First-principles data

## FeSi2 (space group Cmce, #64), temperature: 600, doping: 19
r²SCAN results
Fermi surface complexity factor at an electron concentration of 10¹⁹ cm⁻³ and 600 K: 1.6
thermoelectric power factor (PF) anisotropy ratio, best/worst axis, with electron doping optimized for the best axis (T = 600 K): 2.6
complexity factor at 600 K under 10¹⁹ cm⁻³ hole doping: 1.6
peak σS² along the most favourable axis relative to σS² along the least favourable axis at equal p-type doping (600 K): 1.8

## K2Pd3Se4 (space group Fddd), temperature: 600, doping: 19
r²SCAN results
Fermi surface complexity factor at an electron concentration of 10¹⁹ cm⁻³ and 600 K: 3.3
thermoelectric power factor (PF) anisotropy ratio, best/worst axis, with electron doping optimized for the best axis (T = 600 K): 2.1
complexity factor at 600 K under 10¹⁹ cm⁻³ hole doping: 0.9
peak σS² along the most favourable axis relative to σS² along the least favourable axis at equal p-type doping (600 K): 6.7